r²SCAN ΔSCF gives Be on C's site next to Mg on C's site in C [Fd-3m] (charge -2, atom: Be with 6 C at 1.61 to 1.95 Å and 1 Mg at 1.92 Å, part of the defect) (remark: such values missed their lab check, which had only other elements; one k-point can split like atoms by about 0.3 eV; functionals differ on Be's initial-state shifts) a Be 1s BE shift due to initial-state effects, relative to the Be-on-C defect at q = -2 of 4.22 eV and a core-hole screening contribution to the Be 1s binding-energy shift with respect to substitutional Be_C with charge -2 of 0.10 eV.